Computed values

| crystal | symmetry | case | method | remark | result | lab value |
|---|---|---|---|---|---|---|
| orthorhombic LaPt12B6 | Cmc21, #36 | - | r2SCAN | - | theoretical density 15.82 g cm⁻³; formation energy with respect to competing phases 81 meV per atom; crystal binding energy relative to isolated atoms 6.16 eV per atom; Fermi-level density of states 0.29 per eV per atom | - |
| triclinic ordered CuIn0.5Al0.5Se1.5S0.5 | P1, #1 | - | an optimally tuned hybrid (PBE-based) | - | tuned short-range Fock exchange fraction α 26.1 %; mean-square spread of the Wannier orbital chosen for optimal tuning 4.30 Å² | - |
| (010)-oriented brownmillerite-type Ca2MnGaO5 surface | Ima2, #46 | - | r2SCAN | - | specific surface energy 1.20 J/m² | - |
| X2-Lu2SiO5 | - | - | r2SCAN+rVV10 | - | total magnetic moment per atom 0.00 μ_B/atom | - |
| Ba3O2Br | P-3m1 | (01-11) surface | r2SCAN | - | work function Φ 2.35 eV | - |
| orthorhombic Ba8Pt5 | Amm2, #38 | - | r2SCAN+rVV10 | - | total magnetic moment per atom 0.00 μ_B/atom | - |
| orthorhombic LaRhO3 | - | - | r2SCAN | - | total magnetic moment per atom 0.00 μ_B/atom | - |
| Heusler Rh2MnGe | Fm-3m | - | r2SCAN | - | formation enthalpy -0.59 eV per atom | - |
| (20-21)-oriented trigonal Sc6Ga2O surface | P-3m1, #164 | - | r2SCAN | on (20−21), with the saddle 0.03 eV below the gas | r²SCAN barrier height E_b for dissociative chemisorption of gaseous H2 0 eV | - |
| (0001)-oriented hexagonal CoRh3Al10 surface | P63/mmc, #194 | ISPIN = 1 | r2SCAN | - | work function Φ 3.76 eV | - |
| (110)-oriented orthorhombic CaNiGe2 surface | Cmcm, #63 | - | r2SCAN | - | H adsorption energy (r2SCAN) -0.064 eV; CO adsorption energy (r2SCAN) -1.26 eV; r2SCAN adsorption energy of H relative to that of CO 1.20 eV | - |
| orthorhombic Ba3PdZn2 | Pnma, #62 | - | r2SCAN | - | formation enthalpy -0.33 eV per atom | - |
| orthorhombic CaTiO3 | - | - | PBE0 | - | theoretical smallest valence-to-conduction band separation at the same k-point 4.68 eV; theoretical density 4.08 g cm⁻³; formation energy with respect to competing phases -18 meV per atom | smallest direct gap = 3.5 eV (orthorhombic perovskite, Gamma-Gamma, approximate), density = 4 g/cm³ (perovskite, specific gravity) |
| Li2BeSiO4 | Pc | neutral Si vacancy | r2SCAN | - | ΔM_tot per vacancy 0.00 Bohr magnetons | - |
| cubic Zr31SiN32 | Pm-3m, #221 | - | r2SCAN | - | rigidity modulus 156 GPa; modulus of elasticity 390 GPa | - |
| anti-CdI2-type Ti2O | - | - | r2SCAN+D4 | - | cell volume per atom 12.0 Å³ per atom | - |
| Mn2Ga2Ge | C2/m | (110) surface | r2SCAN | - | specific surface energy 1.04 J/m² | - |
| monoclinic Ca2PtTiO6 | P21/c, #14 | - | r2SCAN | - | cell volume per atom 11.3 Å³ per atom | - |
| tetragonal YOF | - | zinc on the yttrium site | r2SCAN, against HSE06's band edges | - | defect acceptor level above the valence band edge 1.99 eV; distance of the deepest charge transition level from the closer band edge 1.99 eV; peak emission energy E_em of the defect 3.46 eV; classical capture barrier 2.54 eV | - |
| triclinic Ni15RhSi8O32 | P-1, #2 | - | r2SCAN+U | - | total magnetic moment per atom 0.00 μ_B/atom | - |
| Eu3Ge5 | Cmcm | (111) surface | r2SCAN | - | adsorption energy of intact NH3 (r²SCAN) -0.76 eV | - |
| ZnHf23N12 | Pmm2 | - | r2SCAN | - | theoretical energy gap 0.00 eV | - |
| (0001)-oriented rhombohedral Sr2NiRh3 surface | R-3m, #166 | - | r2SCAN | on (0001), with the saddle 0.76 eV below the gas | r²SCAN barrier height E_b for dissociative chemisorption of gaseous H2O 0.00 eV | - |
| (001)-oriented orthorhombic Ni2CrSe4 surface | Imma, #74 | - | r2SCAN | - | specific surface energy 0.51 J/m² | - |
| (001)-oriented monoclinic TaV2C surface | Cm, #8 | - | r2SCAN | - | specific surface energy 2.36 J/m² | - |
| orthorhombic SrZn2O3 | Cmc21, #36 | - | HSE06 | - | theoretical smallest valence-to-conduction band separation at the same k-point 3.30 eV | - |
| SiSe | Cmc21 | - | HSE06 | - | theoretical energy gap 0.95 eV | - |
| orthorhombic Y2ZrO5 | Cmc21, #36 | - | HSE06 | - | theoretical smallest valence-to-conduction band separation at the same k-point 6.16 eV; theoretical band gap with SOC 6.15 eV | - |
| LaMnC | P42/nnm | - | r2SCAN+rVV10 | - | formation enthalpy -0.18 eV per atom | - |
| AcPdSi3 | I4mm | - | r2SCAN | - | theoretical density 7.18 g cm⁻³; formation energy with respect to competing phases -8 meV per atom; crystal binding energy relative to isolated atoms 5.00 eV per atom; Fermi-level density of states 0.23 per eV per atom | - |
| (211)-oriented tetragonal Nb3Ge2 surface | P4/mbm, #127 | - | PBEsol | - | specific surface energy 1.88 J/m² | - |
| NbMo2O6 | P42/mnm | - | r2SCAN | - | rigidity modulus 91 GPa; modulus of elasticity 240 GPa | - |